Calculated properties

Calculations on a sheet of In2SeS [Pmn2_1, no. 31] (3-layer) with HISS yield a calculated Eg of 2.1 eV. Calculations on the B2 CaPd(110) surface (9.8 Å thin film) with PET-OMat-S (machine-learned potential) yield a surface energy γ of 0.6 J m⁻². With LDA, we obtain for the Cs2MoOBr5(100) surface [I4mm, no. 107] (7.5 Å thin film) (remark: doubtful: it includes the strain energy of another functional's geometry) a surface energy γ of 0.1 J m⁻². With TASK, we obtain for In2Al2PSb3 [Cmm2] an effective mass of electrons of 0.18 m_e. With r2SCAN, we obtain for Al substituting for Sn in Pd9Sn2Bi [P4/mmm] (1 in 4) a lattice parameter a of 4.018 Å, a lattice parameter c of 12.01 Å, an average distance from the dopant site to its 12 nearest neighbors of 2.781 Å and a relative change in volume per atom of -1.573 %. With PBEsol, we obtain for Mg4Rh8Al3Si (magnesium rhodium aluminum silicide) [Pm-3m, no. 221] a bulk modulus B of 179 GPa. Calculations on RhAl8 [I4/mmm] with MACE-MPA-0 (machine-learned potential) yield a volume per atom of 16 A^3/atom. With r2SCAN, we obtain for tin replacing copper (SnCu) in rhombohedral beta-CuCNS (substitution level 1/8) a lattice parameter a of 3.852 Å, a lattice parameter c of 16.76 Å, a mean distance between the dopant and the closest atom of 2.158 Å and a relative change in volume per atom of 5.833 %. Calculations on Cs3Ag2Cl3Br2 [Fmmm, no. 69] with r2SCAN+rVV10 yield a calculated largest energy gap near the Fermi level of 2.387 eV and a calculated energy of the lowest unoccupied state relative to the highest occupied state of 2.387 eV. With rVV10, we obtain for a neutral oxygen vacancy (VO) (site 1 of 3) in BiNO4 [Aem2, no. 39] (pure-element reservoirs, 48-atom supercell) a formation energy of 3.7 eV. Calculations on RuRh3Al4 intermetallic [Pmmm, no. 47] with SCAN+rVV10 yield an electronic density of states near the Fermi level (within about 0.4 eV) of 0.172 states/eV per atom. Calculations on the (110) face of V3Mn intermetallic [Fm-3m, no. 225] (4.1 Å thin film) with PBEsol yield a calculated Eg of 0.0 eV.